Calculated properties

At the DFT-r2SCAN level, intermetallic Sr2Au3In4Bi in P-4m2, No. 115 shows a mass density of 9.00 g/cc.
According to DFT-r2SCAN, HfSnGe2O7 in C2, No. 5 has a mass density of 6.18 g/cc.
At the DFT-r2SCAN level, intermetallic HfCo4Ag in F-43m, No. 216 shows a mass density of 10.9 g/cc.
At the r2SCAN+rVV10 level, PuTe2 in P4/nmm shows a mass density of 9.29 g/cc.
At the r2SCAN+rVV10 level, the barium platinum bismuth antimonide BaPt2BiSb in P21/m, No. 11 shows a mass density of 11.5 g/cc.
According to DFT-r2SCAN, the strontium palladium phosphide SrPd5P2 in Immm, No. 71 has a mass density of 8.29 g/cc.
At the DFT-r2SCAN level, LaAu2Sb in Pmmn shows a mass density of 11.2 g/cc.
At the DFT-r2SCAN level, Y4RuPt in C2/c shows a mass density of 7.04 g/cc.
According to r2SCAN+U, the barium yttrium iron oxide BaYFe4O7 in C2, No. 5 has a mass density of 5.21 g/cc.
According to DFT-r2SCAN, low tridymite (silicon dioxide) in Cc, No. 9 has a mass density of 2.25 g/cc. Experiment gives SiO2 (hexagonal quartz-like) a density of 2.65 g/cm³.
At the r2SCAN+rVV10 level, C12H8Br2CoN4 in Pnnm, No. 58 shows a mass density of 2.09 g/cc.
At the DFT-r2SCAN level, intermetallic Ba4Sr3Au in P4/mmm, No. 123 shows a mass density of 3.95 g/cc.